crystal; symmetry; case; experimental value; theory; result
In4GaBAs6; P1; neutral Ga-on-In antisite (site 1 of 4), 36-atom cell; -; DFT-HSE06; "calculated max. energy gap near E_F 0.350 eV; calculated occupied-unoccupied gap 0.350 eV"
BaTiO3; C2221; Sc substituting for Ti (site 2 of 2), 1 in 6; undoped BaTiO3 (tetragonal perovskite): band gap = 3.2 eV (approximate value); DFT-HSE06; "calculated max. energy gap near E_F 1.762 eV; calculated occupied-unoccupied gap 1.368 eV; net magnetic moment of the simulation cell (spin only) 1 μB; maximum site-projected spin moment 0.488 μB"